Calculated properties

Calculations on a Ga atom (bonded to 4 O; 3.27 Å from the defect) at interstitial H (charge +1; as a hydroxyl; nearest metals Ga at 2.4 Å, In at 2.7 Å, Ga at 2.8 Å, Zn at 2.9 Å and Ga at 2.9 Å) in amorphous InGaZnO4 with a low mass density of 5.53 g cm⁻³ with LAK on r2SCAN geometries (remark: such values missed their lab check; a learned potential made the glass) yield a ⁷¹Ga NMR quadrupolar coupling parameter C_Q of -11.2 MHz.